crystal & case & functional & remark & ΔH_298 with respect to the isolated reactants [kJ/mol] \\
\hline
the reactant complex of the gas-phase ligand exchange MoH2Cp2 + Al(N(CH3)2)3 → MoH(N(CH3)2)Cp2 + AlH(N(CH3)2)2 & singlet & ωB97M-V//ωB97X-D3(BJ) & not checked against measurements & -61.3 \\
the product complex of the gas-phase ligand exchange MoO2I2 + TiCl4 → MoO2ClI + TiCl3I & singlet & PBE0-D3(BJ)//ωB97X-D3(BJ) & not checked against measurements & -0.5 \\
pre-reactive complex for gas-phase ligand exchange between RhHCl₂ and SiH₄ to form RhH₂Cl and SiH₃Cl & triplet spin state & r2SCAN-D4//ωB97X-D3(BJ) & not checked against measurements & -40.3 \\
prereaction complex for gas-phase formation of W(OH)₄Br and HBr from W(OH)₃Br₂ and H₂O by protonolysis & multiplicity = 2 & ωB97M-V//ωB97X-D3(BJ) & not checked against measurements; strong spin-orbit coupling is left out & -65.4 \\
exit-channel complex of the gas-phase InCl₃ + GeH₃ → InCl₂ + GeH₃Cl abstraction & multiplicity = 2 & ωB97M-V//ωB97X-D3(BJ) & not checked against measurements & -86.8 \\
reactant complex of the gas-phase protolysis Mo((CH3)3CN)2(N(CH3)2)2 + CH3OH → Mo((CH3)3CN)2(N(CH3)2)(CH3O) + HN(CH3)2 & in the singlet electronic state & PBE0-D3(BJ)//ωB97X-D3(BJ) & not checked against measurements & -29.2 \\
the reactant complex of the gas-phase insertion IrCl(CO)3 + SiF2 → Ir(SiClF2)(CO)3 & singlet & PW6B95-D3(BJ)//ωB97X-D3(BJ) & not checked against measurements & -72.8 \\
intermediate complex in the gas-phase protolytic reaction between Ta(OH)₂Br₃ and H₂O forming Ta(OH)₃Br₂ and HBr & S = 0, reacting bonds present: only the original H-O and the newly formed Ta-O & ωB97M-V//ωB97X-D3(BJ) & not checked against measurements & -10.1 \\
product complex of the gas-phase protolysis Ru(CH3)Cp(CO)2 + HCl → Ru(CH3)Cl(CO)2 + CpH & in the singlet electronic state & PW6B95-D3(BJ)//ωB97X-D3(BJ) & not checked against measurements & 39.3 \\
the reactant complex of the gas-phase protolysis MoHCp2(OH) + H2O → MoCp2(OH)2 + H2 & singlet & ωB97M-V//ωB97X-D3(BJ) & not checked against measurements & -46.1 \\
the reactant complex of the gas-phase protolysis Zr(NH2)2Cl2 + NH3 → Zr(NH2)3Cl + HCl & singlet & r2SCAN-D4//ωB97X-D3(BJ) & not checked against measurements & -75.2 \\
prereaction complex for gas-phase formation of Pt(NH₂)₂F₄ and HF from Pt(NH₂)F₅ and NH₃ by protonolysis & triplet spin state & r2SCAN-D4//ωB97X-D3(BJ) & not checked against measurements; strong spin-orbit coupling is left out & -91.6 \\
IrH(CO)₄···O pre-reaction complex for gas-phase abstraction leading to Ir(CO)₄ + OH & triplet spin state & r2SCAN-D4//ωB97X-D3(BJ) & not checked against measurements; strong spin-orbit coupling is left out & -46.2 \\
the reactant complex of the gas-phase ligand exchange SnCl2 + SiH(CH3)3 → SnHCl + SiCl(CH3)3 & singlet & ωB97M-V//ωB97X-D3(BJ) & not checked against measurements & -35.3 \\
product complex for the gas-phase ligand-exchange reaction IrH₂F₄ + AlH₃ → IrH₃F₃ + AlH₂F & multiplicity = 2 & r2SCAN-D4//ωB97X-D3(BJ) & not checked against measurements; a species has a lower, rearranged form; strong spin-orbit coupling is left out & -487.1 \\
pre-reactive complex for gas-phase ligand exchange between Nb(CH₃O)₅ and Zn(C₂H₅)₂ to form Nb(C₂H₅)(CH₃O)₄ and Zn(C₂H₅)(CH₃O) & in the singlet electronic state & ωB97M-V//ωB97X-D3(BJ) & not checked against measurements & -47.0 \\
pre-reactive complex for gas-phase ligand exchange between TaH₂Cl₃ and BH₃ to form TaH₃Cl₂ and BH₂Cl & in the singlet electronic state & ωB97M-V//ωB97X-D3(BJ) & not checked against measurements & -168.9 \\
pre-reactive complex in the gas-phase insertion reaction of SnCl₂ with SiCl₂ to give Sn(SiCl₃)Cl & in the singlet electronic state & PW6B95-D3(BJ)//ωB97X-D3(BJ) & not checked against measurements & -76.8 \\
product complex for the gas-phase ligand-exchange reaction InF₃ + SnCl₄ → InClF₂ + SnCl₃F & in the singlet electronic state & ωB97M-V//ωB97X-D3(BJ) & not checked against measurements & -146.3 \\
gas-phase complex formed between YCl₃ and (CH₃)₃CNH₂ before protolysis releases HCl and leaves Y((CH₃)₃CNH)Cl₂ & in the singlet electronic state & r2SCAN-D4//ωB97X-D3(BJ) & not checked against measurements & -161.7 \\
reactant complex of the gas-phase ligand exchange TiH(N(CH3)2)2Cl + SiH4 → TiH2(N(CH3)2)2 + SiH3Cl & in the singlet electronic state & r2SCAN-D4//ωB97X-D3(BJ) & not checked against measurements & -4.6 \\
reactant complex of the gas-phase abstraction Al(CH3CH(CH3)O)(CH3)2 + Br → Al(CH3CH(CH3)O)(CH2)(CH3) + HBr & multiplicity = 2 & ωB97M-V//ωB97X-D3(BJ) & not checked against measurements & -114.9 \\
the reactant complex of the gas-phase protolysis WO2Cl2 + HN(CH3)2 → WO2(N(CH3)2)Cl + HCl & singlet & PW6B95-D3(BJ)//ωB97X-D3(BJ) & not checked against measurements & -100.6 \\
pre-reactive complex for gas-phase ligand exchange between RhCl(CO)₂ and GeH₄ to form RhH(CO)₂ and GeH₃Cl & in the singlet electronic state & ωB97M-V//ωB97X-D3(BJ) & not checked against measurements & -75.0 \\